With r2SCAN with HSE06 band edges, we obtain for a Zr contact to AlN(0001) (remark: this method failed its lab check) an electron barrier of 3.17 eV and a hole barrier of 2.44 eV. Calculations on a film of C2/m Gd₃BiO₃(100) on Amm2 BaTiO₃(100) with r2SCAN+rVV10 yield a work of separation of 1.75 J/m², a shortest distance across of 1.88 Å and an interface dipole of -0.77 eV. Calculations on Ni2Si on Si(111), with segregated Au with r2SCAN meta-GGA yield an interface energy of 0.63 J/m². With r2SCAN+rVV10 with HSE06 band edges, we obtain for the ML MoSe₂/Sc(101̄0) interface (remark: the sheet didn't stay whole; this method failed a lab check: a barrier's change between two contacts, against spectra) an electron barrier of 0.997 eV and a hole barrier of 0.809 eV.